First-principles data

formula  symmetry  system  functional  remark  result
LaZn2GaGe  P4/nmm  -  MVS  -  N(E) within ~0.4 eV of EF 0.174 states/eV per atom
Y2PtSi  Amm2  neutral Pt vacancy, 24-atom cell  GAM  -  N(E) within ~0.4 eV of EF 0.770 states/eV per atom
GaAl3N2Sb2  Cmm2  Ge substituting for Sb, 1 in 8  r2SCAN+SOC  -  N(E) within ~0.4 eV of EF 0.231 states/eV per atom
MoNbS₂Se₂  #44  -  r²SCAN  -  N(E) within ~0.4 eV of EF 0.349 states/eV per atom
MgYCu  Pbcm  Al substituting for Mg, 1 in 8  GGA-PBEsol  -  N(E) within ~0.4 eV of EF 0.695 states/eV per atom
NbSe₂Te₂Zr  #10  -  HSEsol  -  N(E) within ~0.4 eV of EF 0.422 states/eV per atom
AuCu2Zn  Pmm2  In substituting for Zn, 1 in 8  HSE  -  N(E) within ~0.4 eV of EF 0.236 states/eV per atom
SiZr₂  #140  -  AM05  -  N(E) within ~0.4 eV of EF 0.605 states/eV per atom
Heusler Co₂GaMn  -  Pt substitutional on Ga (Pt_Ga), substitution level 1/8  GGA-PBEsol  -  N(E) within ~0.4 eV of EF 0.800 states/eV per atom; near-EF spin polarization 35.93 %; total spin moment ms of the cell 34.97 μ_B; largest local magnetic moment (spin contribution) 2.704 μ_B
NbNi₂  #227  Au substitutional on Ni (Au_Ni), substitution level 1/16  GGA-PBEsol  -  N(E) within ~0.4 eV of EF 1.404 states/eV per atom; near-EF spin polarization 0.16 %; total spin moment ms of the cell 1.084 μ_B; largest local magnetic moment (spin contribution) 0.073 μ_B
OP₃S₄Sc₈  #166  Se substitutional on P (Se_P), substitution level 1/6  rev-vdW-DF2  -  N(E) within ~0.4 eV of EF 0.434 states/eV per atom
PtSe₄Te  #12  -  r2SCAN+D3(BJ)  -  N(E) within ~0.4 eV of EF 0.351 states/eV per atom
AgSbTe₂  #164  neutral vacant Ag site (Va_Ag) (site 1 of 2), 36-atom supercell  TM  -  N(E) within ~0.4 eV of EF 0.521 states/eV per atom
HfN₃Ti₂  #129  S substitutional on N (S_N) (next to 6 Ti), substitution level 1/24  r2SCAN+rVV10  -  N(E) within ~0.4 eV of EF 0.379 states/eV per atom
Ba₆IrPt₂  #148  Y substitutional on Ba (Y_Ba), substitution level 1/24  GGA-PBEsol  -  N(E) within ~0.4 eV of EF 0.660 states/eV per atom
IrRu₉  #187  Au substitutional on Ru (Au_Ru) (site 3 of 5), 11.1% Au doping  SCAN+rVV10  doubtful: the average over energy may be far from the value at the Fermi level itself, and can even change the other way  N(E) within ~0.4 eV of EF 0.787 states/eV per atom
ordered PuSe₀.₂₅S₀.₇₅  #221  -  PBEsol+SOC  -  N(E) within ~0.4 eV of EF 2.362 states/eV per atom; largest local magnetic moment (spin contribution) 4.750 μ_B; largest magnitude of the atomic orbital moment μL 2.122 μ_B; enthalpy of mixing ΔH_mix from the Fm3̄m end members PuSe and PuS 26.08 meV atom⁻¹
Ge₂Mo₂Ru₃Si₃  #10  neutral vacant Mo site (Va_Mo), 30-atom supercell  r²SCAN  -  N(E) within ~0.4 eV of EF 0.440 states/eV per atom
Sb₄Ti  #65  -  r²SCAN  -  N(E) within ~0.4 eV of EF 0.692 states/eV per atom; maximum zone-centre phonon frequency ω_max of the modelled cell 197.3 1/cm
CoTi₄  #87  Fe substitutional on Co (Fe_Co), substitution level 1/5  MS-PBEl  -  N(E) within ~0.4 eV of EF 1.231 states/eV per atom
Ge₂MoVZr  #26  -  DFT-LDA  -  N(E) within ~0.4 eV of EF 0.745 states/eV per atom; enthalpy of mixing ΔH_mix from the P4/mbm end members V₂MoGe₂ and Zr₂MoGe₂ 62.84 meV atom⁻¹
N₇Sc₆Y  #71  neutral vacant Sc site (Va_Sc) (site 1 of 3), 28-atom supercell  GGA-PBEsol  -  N(E) within ~0.4 eV of EF 0.380 states/eV per atom
Ta4CN  C2/m  neutral Ta vacancy (next to 1 C and 2 N), 36-atom cell  GGA-PBEsol  -  N(E) within ~0.4 eV of EF 0.340 states/eV per atom
Al₂Co₇NiSc₂  #4  middle dopant pair  GGA-PBEsol  -  N(E) within ~0.4 eV of EF 1.181 states/eV per atom; near-EF spin polarization -37.10 %; total spin moment ms of the cell 10.33 μ_B; largest local magnetic moment (spin contribution) 0.945 μ_B; E_int of the pair (< 0 for attraction) -0.003 eV